Relaxed structures from a DFT study of Si on C's site near the interface of SiO2 on the polar faces of 4H-SiC (model 3)

They can include metastable forms and reference structures, such as a clean host or a free molecule. Learned potentials proposed many of the starting structures, and made any amorphous part.

A periodic cell (C181H16O124Si239, charge +2), relaxed in HSE06:
560
Lattice="10.6704 11.089 0 -11.524 11.089 0 -0.2774 0.1456 26.3739" pbc="T T T"
C 4.122 4.489 0.6
C 3.278 7.479 0.592
C 3.695 15.578 0.609
C 2.851 18.568 0.589
C 0.038 0.05 0.75
C 1.952 2.176 0.737
C -0.968 3.009 0.737
C -5.586 9.64 0.679
C 5.511 9.643 0.685
C -0.381 11.133 0.749
C -3.482 11.866 0.66
C 7.609 11.874 0.677
C -6.494 12.606 0.688
C 4.606 12.609 0.708
C 1.537 13.263 0.749
C -1.382 14.09 0.713
C -4.386 14.846 0.665
C 6.708 14.849 0.684
C 0.732 16.305 0.745
C 1.154 5.215 0.751
C -1.798 5.962 0.799
C -4.783 6.704 0.766
C 6.314 6.705 0.759
C 0.339 8.165 0.799
C -2.58 8.972 0.814
C 8.515 8.98 0.804
C -8.685 10.408 0.831
C 2.416 10.404 0.838
C -2.221 17.054 0.78
C -0.09 19.259 0.79
Si -7.817 13.83 1.21
Si 3.292 13.835 1.238
Si 0.725 3.492 1.338
Si -2.25 4.238 1.324
Si 2.866 5.735 1.255
Si -3.066 7.198 1.347
Si -6.084 7.935 1.298
Si 5.013 7.939 1.293
Si -6.909 10.877 1.272
Si 4.19 10.88 1.285
Si -1.744 12.343 1.261
Si 9.346 12.349 1.277
Si -4.779 13.102 1.278
Si 6.313 13.112 1.312
Si 0.308 14.579 1.329
Si -2.663 15.321 1.286
Si -5.674 16.063 1.282
Si 5.421 16.065 1.304
Si 2.443 16.825 1.263
Si -3.488 18.297 1.323
Si -0.104 6.45 1.372
Si 2.033 8.653 1.377
Si -0.864 9.439 1.406
Si -3.917 10.174 1.358
Si 7.179 10.181 1.365
Si -0.526 17.542 1.358
Si 1.606 19.743 1.367
Si -1.293 20.532 1.401
Si -9.899 11.629 1.617
Si 1.203 11.627 1.621
C -7.814 13.837 3.138
C 0.747 3.493 3.234
C -2.242 4.232 3.22
C 2.883 5.722 3.177
C -3.078 7.209 3.233
C -6.086 7.936 3.197
C 5.015 7.94 3.199
C -3.925 10.152 3.234
C 7.169 10.159 3.242
C -6.928 10.881 3.191
C 4.171 10.882 3.204
C -1.787 12.356 3.191
C 9.304 12.361 3.204
C -4.785 13.09 3.167
C 6.303 13.106 3.204
C 3.3 13.844 3.167
C 0.329 14.579 3.224
C -2.65 15.312 3.182
C -5.656 16.057 3.191
C 5.433 16.064 3.196
C 2.461 16.815 3.177
C -0.519 17.546 3.245
C -3.498 18.314 3.207
C -0.095 6.453 3.258
C 2.045 8.659 3.268
C -0.915 9.419 3.286
C 1.615 19.751 3.257
C -1.344 20.514 3.281
C -9.911 11.628 3.41
C 1.192 11.625 3.414
Si -6.095 14.297 3.743
Si 2.456 3.992 3.817
Si -3.521 5.47 3.835
Si 4.579 6.217 3.789
Si -4.373 8.423 3.84
Si 6.73 8.432 3.838
Si -5.221 11.369 3.825
Si 5.877 11.385 3.846
Si -3.077 13.588 3.801
Si 8.013 13.594 3.837
Si 5.013 14.341 3.817
Si 2.04 15.086 3.82
Si -0.943 15.82 3.837
Si -3.903 16.569 3.762
Si 4.159 17.3 3.827
Si 0.31 1.788 3.904
Si -0.534 4.731 3.86
Si 1.61 6.94 3.871
Si -1.37 7.691 3.877
Si -7.353 9.162 3.853
Si 3.744 9.167 3.862
Si 0.771 9.88 3.944
Si -2.213 10.644 3.861
Si 8.882 10.65 3.87
Si -8.182 12.125 3.873
Si 2.921 12.134 3.883
Si -0.11 12.876 3.896
Si 1.189 18.03 3.862
Si -1.788 18.786 3.866
Si 0.344 20.97 3.937
C -6.093 14.275 5.636
C 2.462 3.993 5.731
C -3.52 5.472 5.733
C 4.583 6.217 5.727
C -4.375 8.419 5.736
C 6.727 8.426 5.741
C -5.221 11.364 5.725
C 5.875 11.381 5.743
C -3.083 13.595 5.714
C 8.01 13.599 5.737
C 5.017 14.343 5.719
C 2.043 15.088 5.726
C -0.934 15.825 5.738
C -3.882 16.574 5.654
C 4.161 17.303 5.725
C 0.32 1.784 5.787
C -0.526 4.737 5.757
C 1.616 6.944 5.77
C -1.377 7.692 5.769
C -7.357 9.169 5.751
C 3.745 9.167 5.763
C 0.766 9.895 5.822
C -2.226 10.642 5.759
C 8.871 10.646 5.766
C -8.198 12.125 5.765
C 2.904 12.132 5.771
C -0.102 12.873 5.781
C 1.188 18.038 5.758
C -1.797 18.786 5.762
C 0.337 20.986 5.811
Si -5.596 16.006 6.006
Si -4.791 13.082 6.294
Si 6.297 13.112 6.348
Si -2.632 15.322 6.302
Si 5.439 16.071 6.345
Si 0.749 3.509 6.386
Si -2.237 4.241 6.356
Si 2.876 5.703 6.379
Si -0.1 6.461 6.387
Si -3.09 7.194 6.362
Si -6.083 7.931 6.364
Si 5.029 7.945 6.375
Si 2.045 8.664 6.415
Si -0.951 9.409 6.408
Si -3.938 10.132 6.352
Si 7.16 10.155 6.371
Si -6.928 10.885 6.372
Si 4.174 10.897 6.382
Si -9.919 11.634 6.398
Si 1.189 11.638 6.4
Si -1.803 12.364 6.363
Si 9.284 12.373 6.383
Si -7.799 13.848 6.355
Si 3.32 13.862 6.364
Si 0.346 14.6 6.367
Si 2.465 16.809 6.368
Si -0.514 17.555 6.377
Si -3.503 18.304 6.353
Si 1.616 19.755 6.403
Si -1.374 20.508 6.406
C -2.233 4.251 8.239
C -3.092 7.203 8.247
C -3.946 10.122 8.245
C -1.81 12.371 8.247
C -4.819 13.072 8.197
C 6.289 13.114 8.232
C 3.306 13.87 8.247
C -2.613 15.354 8.203
C 5.432 16.077 8.232
Si -5.752 16.152 8.195
C -3.447 18.359 8.249
C 0.747 3.512 8.281
C 2.826 5.737 8.279
C -0.114 6.485 8.279
C -6.091 7.932 8.254
C 4.993 7.987 8.272
C 2.035 8.675 8.308
C -0.956 9.421 8.301
C 7.158 10.152 8.264
C -6.939 10.885 8.258
C 4.152 10.914 8.265
C -9.938 11.623 8.294
C 1.177 11.646 8.297
C 9.285 12.372 8.26
C -7.856 13.8 8.25
C 0.353 14.609 8.261
C 2.457 16.816 8.26
C -0.509 17.569 8.273
C 1.611 19.762 8.294
C -1.359 20.527 8.299
Si -3.948 3.759 8.835
Si 1.988 2.24 8.925
Si -0.968 3.005 8.879
Si 1.122 5.245 8.929
Si -1.816 5.981 8.883
Si -4.796 6.712 8.865
Si -2.652 8.903 8.921
Si 8.484 8.968 8.927
Si -5.662 9.648 8.881
Si 5.436 9.713 8.899
Si -8.649 10.396 8.916
Si 2.455 10.407 8.924
Si -0.528 11.14 8.931
Si 10.557 11.152 8.934
Si -3.492 11.815 8.858
Si 7.578 11.886 8.865
Si -6.557 12.605 8.881
Si 4.573 12.642 8.875
Si 1.625 13.37 8.92
Si -1.32 14.07 8.871
Si -4.105 14.592 8.894
Si 3.724 15.584 8.886
Si 0.763 16.338 8.911
Si -2.204 17.104 8.891
Si 2.879 18.528 8.92
Si -0.091 19.295 8.946
Si 3.882 4.377 9.029
Si 6.412 6.981 8.996
Si 3.297 7.444 8.955
Si 0.323 8.198 8.954
C -3.944 3.762 10.696
C -4.788 6.722 10.74
C -3.534 11.866 10.719
C 7.568 11.868 10.735
C -1.385 14.093 10.739
C -4.374 14.855 10.668
C -0.123 0.074 10.844
C 2.026 2.288 10.834
C -0.961 2.999 10.756
C 1.153 5.251 10.826
C -1.792 5.992 10.765
C 6.328 6.777 10.826
C -2.65 8.911 10.829
C -5.665 9.655 10.764
C 5.433 9.67 10.78
C -8.652 10.411 10.809
C 2.446 10.414 10.816
C -0.552 11.165 10.837
C -6.556 12.629 10.757
C 4.557 12.636 10.756
C 1.611 13.386 10.824
C 3.71 15.586 10.777
C 0.744 16.342 10.808
C -2.21 17.097 10.769
C 2.865 18.528 10.828
C -3.066 20.012 10.841
C 4.08 4.479 10.869
C 3.292 7.435 10.859
C 0.328 8.219 10.871
C -0.094 19.31 10.865
Si -2.229 4.255 11.311
Si -5.231 4.993 11.302
Si -4.838 13.088 11.281
Si 6.286 13.121 11.283
Si -2.622 15.372 11.313
Si -5.692 16.113 11.301
Si 0.719 3.521 11.424
Si -3.087 7.163 11.437
Si -6.082 7.92 11.389
Si 5.002 7.959 11.439
Si -3.956 10.135 11.385
Si 7.15 10.156 11.396
Si -6.941 10.886 11.395
Si 4.159 10.912 11.404
Si -9.931 11.648 11.449
Si 1.17 11.66 11.442
Si -1.867 12.39 11.428
Si 9.229 12.391 11.433
Si 0.314 14.62 11.412
Si 2.827 5.721 11.535
Si -0.108 6.491 11.477
Si -9.052 8.703 11.495
Si 2.036 8.711 11.51
Si -0.959 9.447 11.519
Si -7.799 13.851 11.524
Si 3.328 13.881 11.473
Si 2.443 16.8 11.477
Si -0.506 17.585 11.471
Si -3.483 18.283 11.488
Si -1.374 20.541 11.527
C -2.198 4.268 13.13
C -5.25 5 13.113
C -4.821 13.106 13.075
C 6.279 13.098 13.088
C -2.63 15.361 13.118
C -5.679 16.092 13.107
C 0.698 3.532 13.299
C -6.078 7.891 13.258
C 5.013 7.903 13.295
C -3.967 10.123 13.252
C 7.133 10.123 13.264
C -6.916 10.896 13.273
C 4.18 10.9 13.283
C -9.926 11.69 13.327
C 1.167 11.697 13.319
C -1.928 12.409 13.343
C 0.269 14.625 13.284
C -0.075 6.505 13.39
C -3.081 7.119 13.357
C -9.021 8.738 13.424
C 2.069 8.742 13.441
C 9.173 12.404 13.353
C 3.358 13.887 13.447
C 2.43 16.779 13.431
C -0.492 17.594 13.385
C -3.494 18.214 13.394
C 2.844 5.695 13.474
C -0.955 9.478 13.472
C -7.742 13.874 13.478
C -1.375 20.565 13.481
Si 0.226 1.807 13.846
Si -4.368 8.361 13.838
Si -5.209 11.432 13.767
Si 5.89 11.439 13.777
Si -0.199 12.903 13.837
Si -3.253 13.76 13.844
Si -2.826 2.67 13.855
Si -0.597 4.777 13.898
Si -3.572 5.276 13.874
Si 4.621 6.157 13.88
Si 6.733 8.373 13.862
Si -8.176 12.115 13.938
Si 2.922 12.132 13.923
Si -5.889 14.405 13.884
Si 5.214 14.405 13.883
Si -1.018 15.869 13.888
Si -3.998 16.371 13.877
Si 4.2 17.238 13.863
Si -1.399 7.7 14.016
Si -7.247 9.17 13.962
Si 3.841 9.186 13.989
Si -2.331 10.675 13.992
Si 8.77 10.677 14.003
Si 1.953 15.019 14.038
Si 1.224 18.103 14.04
Si -1.803 18.793 14.036
Si 2.368 3.923 14.066
Si 1.628 7.022 14.064
Si -10.297 10.006 14.074
Si 0.792 10.015 14.073
C -3.945 3.745 15.094
C -4.371 14.833 15.083
O -5.067 11.68 15.372
O 6.022 11.659 15.387
O -0.358 12.982 15.443
O 0.073 1.872 15.454
O -0.899 4.849 15.523
O -6.246 5.944 15.468
O 4.881 5.934 15.476
H -1.422 7.678 15.496
O -4.395 8.264 15.458
O 6.7 8.273 15.48
O 2.976 11.947 15.541
O -1.351 15.933 15.507
H -1.801 18.767 15.516
O -6.868 9.155 15.584
O 4.222 9.165 15.612
O -2.649 10.693 15.619
O 8.45 10.687 15.631
O -8.113 11.925 15.552
O 2.027 3.635 15.685
O 1.737 7.233 15.693
O -10.097 10.253 15.714
O 0.991 10.273 15.71
O 1.603 14.74 15.66
O 1.353 18.315 15.668
H -3.943 3.74 16.178
H -4.367 14.826 16.168
Si -3.992 11.119 16.446
Si 0.986 2.649 16.529
Si -5.55 8.752 16.484
Si 5.545 8.761 16.506
Si 7.107 11.116 16.457
Si 0.566 13.758 16.513
Si -9.144 11.259 16.607
Si 1.95 11.278 16.599
Si -0.595 4.894 17.112
Si 4.715 6.053 17.075
Si -1.031 15.997 17.095
Si 4.278 17.14 17.068
Si 1.854 6.768 17.243
Si 1.432 17.865 17.225
O -4.808 9.966 17.256
O 6.295 9.967 17.281
O -9.843 12.539 17.337
O 1.254 12.56 17.327
O -0.03 3.43 17.51
O 0.599 5.857 17.506
O 3.176 5.89 17.46
O -5.889 7.539 17.49
O 5.212 7.539 17.503
O -3.614 12.298 17.457
O 7.485 12.303 17.458
O -0.443 14.544 17.497
O 0.148 16.986 17.458
O 2.741 16.975 17.473
O -8.395 10.536 17.821
O 2.693 10.549 17.815
O -6.019 15.954 17.799
O 5.072 15.955 17.794
O -1.775 5.516 18.028
O -2.208 16.607 18.023
O 1.824 7.849 18.438
O 1.394 18.943 18.424
Si -3.914 12.758 18.956
Si 7.179 12.763 18.956
O -4.482 14.267 18.995
O 6.611 14.272 18.994
Si -5.792 15.189 19.205
Si 5.3 15.194 19.201
O -0.588 7.657 19.434
Si -8.518 10.536 19.437
Si 2.575 10.542 19.431
O -1.012 18.742 19.434
Si -1.478 6.286 19.454
Si -1.906 17.374 19.45
O -7.048 14.262 19.625
O 4.045 14.267 19.626
Si 0.907 8.226 19.735
O -4.984 11.772 19.679
O 6.107 11.778 19.678
Si 0.485 19.31 19.729
O -9.936 9.83 19.85
O 1.157 9.835 19.846
O -2.518 12.69 19.771
O 8.573 12.691 19.772
O -7.261 9.625 19.918
O 3.83 9.627 19.91
O -2.926 6.704 20.006
O -3.354 17.793 20.004
O -8.457 12.034 20.065
O 2.637 12.037 20.062
O -5.103 5.22 20.334
O -5.527 16.305 20.337
O -0.698 5.185 20.366
O -1.125 16.268 20.355
O -5.228 7.867 20.514
O 5.862 7.866 20.51
Si -4.325 6.559 20.787
Si -7.669 13.273 20.759
Si 3.425 13.275 20.759
Si -4.754 17.65 20.784
Si -6.319 8.941 21.039
Si 4.772 8.943 21.033
O 1.353 7.631 21.184
O 0.937 18.71 21.174
Si -5.234 11.691 21.289
Si 5.857 11.694 21.288
Si -2.456 12.765 21.378
Si 8.635 12.764 21.378
O -5.505 10.163 21.741
O 5.586 10.164 21.737
O -6.486 12.634 21.663
O 4.606 12.635 21.663
O -1.655 3.164 21.817
Si -0.738 4.484 21.818
O -8.585 14.149 21.752
O 2.505 14.146 21.754
O -2.076 14.255 21.819
Si -1.163 15.577 21.813
O -7.286 8.147 22.05
O 3.805 8.151 22.047
O -1.393 11.726 21.998
O 9.697 11.726 21.999
O -3.908 12.323 21.969
O 7.183 12.322 21.971
O 2.801 5.711 22.097
O 2.384 16.795 22.098
Si 2.47 7.285 22.301
Si 2.05 18.369 22.299
O 0.706 4.148 22.425
O -3.98 6.383 22.362
O 0.28 15.248 22.428
O -4.411 17.479 22.361
Si 2.303 4.262 22.614
Si 1.878 15.35 22.618
O -1.46 5.521 22.801
O -1.887 16.627 22.783
O -2.326 9.621 23.273
O 8.762 9.62 23.265
Si -2.846 5.987 23.43
Si -1.581 11.049 23.442
Si 9.505 11.048 23.442
Si -3.272 17.08 23.421
O 2.029 7.597 23.868
O 1.606 18.679 23.866
O -11.222 11.028 24.117
O -0.114 11.032 24.118
O 2.706 4.194 24.201
O 2.278 15.28 24.205
O -2.42 7.264 24.305
O -2.862 18.354 24.308
Si -3.015 8.728 24.43
Si -3.45 19.822 24.425
O -3.359 4.927 24.508
O -4.62 8.62 24.541
O 6.468 8.629 24.541
O -2.489 11.904 24.461
O 8.601 11.898 24.468
O -3.772 16 24.487
O -6.252 15.202 24.611
O 4.842 15.186 24.627
O -7.119 9.097 24.696
O 3.974 9.105 24.701
O -5.136 11.098 24.674
O 5.955 11.11 24.686
O -4.375 13.51 24.665
O 6.739 13.521 24.676
O 4.088 6.401 24.77
O 3.663 17.481 24.772
Si -7.914 7.719 25.05
Si 3.916 4.818 25.098
Si 3.179 7.727 25.05
Si 3.488 15.899 25.109
Si -5.698 9.666 25.196
Si 5.394 9.676 25.2
Si -3.924 12.07 25.18
Si 7.172 12.078 25.194
Si -4.768 14.958 25.181
Si 6.328 14.961 25.202
Si -10.705 11.482 25.564
Si 0.407 11.475 25.567
O 1.351 1.966 25.717
O 0.952 13.043 25.726
O -2.529 9.406 25.808
O 8.561 9.419 25.8
O 1.751 10.541 25.806
O -9.353 10.557 25.8
H -1.212 3.178 26.013
H 0.819 5.353 26.027
H -5.041 6.85 26.046
H 6.047 6.854 26.038
H -6.768 12.726 25.963
H 4.336 12.736 25.984
H -1.612 14.249 25.99
H 0.404 16.443 26.021
H -2.044 6.126 26.083
H 0.062 8.32 26.077
H -2.461 17.227 26.065
H -0.368 19.418 26.067
